{"compound": "rhombohedral ZrBi2SrO6", "space_group": "R-3", "method": "MACE-MPA-0 (machine-learned potential)", "mean atomic volume [Å^3/atom]": 17}
{"compound": "BeMg3S4", "space_group": "I-42m", "method": "PET-OMAD-S (machine-learned potential)", "mean atomic volume [Å^3/atom]": 20}
{"compound": "tetragonal ScLu3S4F4", "space_group": "I4mm", "method": "r2SCAN", "mean atomic volume [Å^3/atom]": 15}
{"compound": "trigonal Al3NiRu2", "space_group": "P-3m1", "system": "+3% (0001) biaxial strain", "method": "HSE06", "mean atomic volume [Å^3/atom]": 13}